According to DFT-r2SCAN, substitutional Ga on the In site in InN (indium nitride) (uncharged) has a distance from Ga to N (the 4 nearest N) of 2.00 Å and a stretching force constant between Ga and N (the 4 nearest N) of 5.8 eV/Å².